Calculated properties

When hexagonal Na (elemental sodium) (space group P63/mmc, hexagonal) is calculated with PBEsol, the density is 1.049 g/cm³. When it is measured, the density is 1.009 g/cm³ (hcp, 5 K, X-ray).